{"compound": "HgZnSe2", "space_group": "I-42d", "system": "interstitial H", "method": "DFT-HSE06", "(+1/0) thermodynamic transition level above the valence band edge [eV]": 1.00, "(+1/0) thermodynamic transition level below the conduction band edge [eV]": 0.00}
{"compound": "InGa3N4", "space_group": "P-43m", "system": "N on In's site", "method": "DD-RSH-CAM", "remark": "further charges may be stable", "(+2/+1) thermodynamic transition level above the valence band edge [eV]": 1.04, "(+2/+1) thermodynamic transition level below the conduction band edge [eV]": 1.35}
{"compound": "monoclinic Mg2HgTe3", "space_group": "Cc", "system": "mercury vacancy", "method": "r2SCAN+rVV10 with HSE06 band edges", "remark": "further charges may be stable", "(-1/-2) thermodynamic transition level above the valence band edge [eV]": 1.01, "(-1/-2) thermodynamic transition level below the conduction band edge [eV]": 1.07}
{"compound": "rhombohedral CdAlSbS", "space_group": "R3m", "system": "substitutional nitrogen impurity at the sulfur site", "method": "r2SCAN+rVV10 with HSE06 band edges", "(0/-1) thermodynamic transition level above the valence band edge [eV]": 0.05, "(0/-1) thermodynamic transition level below the conduction band edge [eV]": 0.99}
{"compound": "rhombohedral CdGaPS", "space_group": "R3m", "system": "substitutional oxygen impurity at the phosphorus site", "method": "DFT-HSE06", "(+1/-1) thermodynamic transition level above the valence band edge [eV]": 1.59, "(+1/-1) thermodynamic transition level below the conduction band edge [eV]": 0.54}
{"compound": "wurtzite-stannite Cu2HgSiSe4", "system": "substitutional magnesium impurity at the copper site", "method": "r2SCAN with HSE06 band edges", "(+1/0) thermodynamic transition level above the valence band edge [eV]": 1.04, "(+1/0) thermodynamic transition level below the conduction band edge [eV]": 0.01}
{"compound": "X1-lanthanum oxyorthosilicate", "system": "substitutional aluminum impurity at the silicon site", "method": "r2SCAN with HSE06 band edges", "remark": "further charges may be stable", "(0/-1) thermodynamic transition level above the valence band edge [eV]": 0.97, "(0/-1) thermodynamic transition level below the conduction band edge [eV]": 5.26}
{"compound": "orthorhombic Ba4B2ON4", "space_group": "Cmce", "system": "boron vacancy", "method": "r2SCAN with HSE06 band edges", "(0/-1) thermodynamic transition level above the valence band edge [eV]": 2.96, "(0/-1) thermodynamic transition level below the conduction band edge [eV]": 1.05, "(-1/-3) thermodynamic transition level above the valence band edge [eV]": 3.05, "(-1/-3) thermodynamic transition level below the conduction band edge [eV]": 0.95}
{"compound": "orthorhombic CaGaO(BO3)", "space_group": "Ccc2", "system": "substitutional lanthanum impurity at the calcium site", "method": "r2SCAN with HSE06 band edges", "(+1/-1) thermodynamic transition level above the valence band edge [eV]": 4.96, "(+1/-1) thermodynamic transition level below the conduction band edge [eV]": 0.90}
{"compound": "rhombohedral platinum(IV) sulfide (PtS2)", "space_group": "R-3m", "system": "substitutional phosphorus impurity at the sulfur site", "method": "DFT-HSE06", "(+1/0) thermodynamic transition level above the valence band edge [eV]": 0.18, "(+1/0) thermodynamic transition level below the conduction band edge [eV]": 1.58, "(0/-1) thermodynamic transition level above the valence band edge [eV]": 0.82, "(0/-1) thermodynamic transition level below the conduction band edge [eV]": 0.94}
{"compound": "cubic Y3Cu3Sb4", "space_group": "I-43d", "system": "yttrium self-interstitial", "method": "r2SCAN with HSE06 band edges", "(+3/+2) thermodynamic transition level above the valence band edge [eV]": 0.41, "(+3/+2) thermodynamic transition level below the conduction band edge [eV]": 0.21}
{"compound": "monoclinic Ba3As14", "space_group": "P2_1/c", "system": "substitutional carbon impurity at the arsenic site, 4e site (0.29, 0.5, 0.19)", "method": "DFT-HSE06", "(+3/+1) thermodynamic transition level above the valence band edge [eV]": 0.17, "(+3/+1) thermodynamic transition level below the conduction band edge [eV]": 1.59, "(+1/-1) thermodynamic transition level above the valence band edge [eV]": 0.66, "(+1/-1) thermodynamic transition level below the conduction band edge [eV]": 1.09}
{"compound": "w-aluminum nitride", "system": "substitutional carbon impurity at the nitrogen site paired with a substitutional magnesium impurity at the aluminum site", "method": "DFT-HSE06", "(0/-1) thermodynamic transition level above the valence band edge [eV]": 1.28, "(0/-1) thermodynamic transition level below the conduction band edge [eV]": 4.32, "(-1/-2) thermodynamic transition level above the valence band edge [eV]": 3.07, "(-1/-2) thermodynamic transition level below the conduction band edge [eV]": 2.53}
{"compound": "monoclinic yttrium pentaphosphide (YP5)", "space_group": "P2_1/m", "system": "phosphorus vacancy, Wyck. 4f, x/a = 0.29, y/b = 0.53, z/c = 0.4", "method": "r2SCAN with HSE06 band edges", "(+1/0) thermodynamic transition level above the valence band edge [eV]": 0.67, "(+1/0) thermodynamic transition level below the conduction band edge [eV]": 0.04}
{"compound": "monoclinic Y4C7", "space_group": "P2_1/c", "system": "substitutional nitrogen impurity at the carbon site, 2a position with (x, y, z) = (0, 0, 0)", "method": "DFT-HSE06", "(+1/0) thermodynamic transition level above the valence band edge [eV]": 0.32, "(+1/0) thermodynamic transition level below the conduction band edge [eV]": 0.00}
{"compound": "orthorhombic yttrium cobaltite", "system": "cobalt vacancy", "method": "r2SCAN with HSE06 band edges", "remark": "further charges may be stable", "(-2/-3) thermodynamic transition level above the valence band edge [eV]": 0.86, "(-2/-3) thermodynamic transition level below the conduction band edge [eV]": 2.31}
{"compound": "MgCd3Se4", "space_group": "P-43m", "system": "F on Se's site", "method": "r2SCAN+rVV10 with HSE06 band edges", "remark": "further charges may be stable", "(+1/-1) thermodynamic transition level above the valence band edge [eV]": 1.79, "(+1/-1) thermodynamic transition level below the conduction band edge [eV]": 0.25}
{"compound": "monoclinic ordered In0.75Ga0.25N", "space_group": "Cm", "system": "gallium vacancy", "method": "DFT-HSE06", "(+3/+1) thermodynamic transition level above the valence band edge [eV]": 0.64, "(+3/+1) thermodynamic transition level below the conduction band edge [eV]": 0.38, "(+1/0) thermodynamic transition level above the valence band edge [eV]": 1.02, "(+1/0) thermodynamic transition level below the conduction band edge [eV]": 0.00}
{"compound": "NiAs-type MgTe", "space_group": "P63/mmc", "system": "O on Te's site", "method": "r2SCAN+rVV10 with HSE06 band edges", "(+1/0) thermodynamic transition level above the valence band edge [eV]": 0.13, "(+1/0) thermodynamic transition level below the conduction band edge [eV]": 1.38}
{"compound": "orthorhombic zinc selenite (ZnSeO3)", "space_group": "Pnma", "system": "hydrogen interstitial", "method": "r2SCAN with HSE06 band edges", "(+1/0) thermodynamic transition level above the valence band edge [eV]": 3.06, "(+1/0) thermodynamic transition level below the conduction band edge [eV]": 2.12, "(0/-1) thermodynamic transition level above the valence band edge [eV]": 3.06, "(0/-1) thermodynamic transition level below the conduction band edge [eV]": 2.12}
{"compound": "monoclinic SrCuSbOSe2", "space_group": "P2_1/m", "system": "antimony vacancy", "method": "r2SCAN with HSE06 band edges", "remark": "further charges may be stable", "(+1/-1) thermodynamic transition level above the valence band edge [eV]": 0.42, "(+1/-1) thermodynamic transition level below the conduction band edge [eV]": 1.44, "(-1/-3) thermodynamic transition level above the valence band edge [eV]": 0.74, "(-1/-3) thermodynamic transition level below the conduction band edge [eV]": 1.12}
{"compound": "CsRbPtH2", "space_group": "R3m", "system": "Pt vacancy", "method": "r2SCAN+rVV10 with HSE06 band edges", "(+2/+1) thermodynamic transition level above the valence band edge [eV]": 1.06, "(+2/+1) thermodynamic transition level below the conduction band edge [eV]": 2.17, "(+1/0) thermodynamic transition level above the valence band edge [eV]": 1.36, "(+1/0) thermodynamic transition level below the conduction band edge [eV]": 1.87}
{"compound": "Pr2O2Te", "space_group": "I4/mmm", "system": "interstitial H", "method": "DD-RSH-CAM", "remark": "4f levels left out", "(+1/-1) thermodynamic transition level above the valence band edge [eV]": 1.08, "(+1/-1) thermodynamic transition level below the conduction band edge [eV]": 1.59}
{"compound": "C-type yttria", "system": "substitutional zinc impurity at the yttrium site", "method": "DFT-r2SCAN", "remark": "some electrons of Zn_Y(-3) may be the host's own", "(-1/-3) thermodynamic transition level above the valence band edge [eV]": 4.60}